Simulation summary

| Crystal | Space group | Case | Theory | Remark | ω_max(Γ) [cm-1] |
|---|---|---|---|---|---|
| Ba2AgCuTe2F2 | P-4m2, tetragonal | at 4 GPa | r²SCAN+D3(BJ)-ATM | without LO-TO splitting | 268 |
| MoSeTe | P3m1, trigonal | - | r²SCAN+rVV10 | without LO-TO splitting | 287 |
| SnMg3SeTe3 | Pmm2 | - | optB88-vdW | without LO-TO splitting | 271 |
| ZrTi2Pd3Zn6 | Imm2 | - | r2SCAN | without LO-TO splitting | 261 |
| V2RuNiSn2 | I-42d, tetragonal | - | MACE-MPA-0 (machine-learned potential) | without LO-TO splitting | 252 |
| Pd4S | P-421c | +2% uniaxial strain along [110] | PBEsol | without LO-TO splitting | 339 |
| ScMnNiPt | F-43m | on the lattice of ScMnRhPt | HSE06 | without LO-TO splitting | 251 |
| CaYAgSe3 | Cmcm, orthorhombic | - | PET-MAD-S 1.6+D3(BJ) (machine-learned potential) | without LO-TO splitting | 208 |
| sodium tellurite | P321, trigonal | - | r²SCAN+D3(BJ) | without LO-TO splitting | 775 |
| HfRu2As2 | I4/mmm, tetragonal | - | HSE06 | without LO-TO splitting | 357 |
| ordered Mg0.2Zn0.8Se0.4Te0.6 | R3m, rhombohedral | +1% uniaxial strain along [1-100] | r2SCAN | without LO-TO splitting | 302 |
| ordered Mo0.75W0.25O3 | Cm, monoclinic | at 2 GPa | r2SCAN | without LO-TO splitting | 1040 |
| AgSeO3 | P21/m | +1.5% biaxial strain in the (001) plane | PBEsol | without LO-TO splitting | 782 |
| rock-salt TiN | Fm-3m | -2% biaxial strain in the (111) plane | GFN1-xTB (tight binding) | without LO-TO splitting | 307 |
| BaSr2MgSi2O8 | P-3m1, trigonal | on the lattice of BaCa2MgSi2O8 | r2SCAN | without LO-TO splitting | 1065 |
| L12 Fe3Pt | Pm-3m, cubic | +1.2% biaxial strain in the (110) plane | PBEsol | without LO-TO splitting | 287 |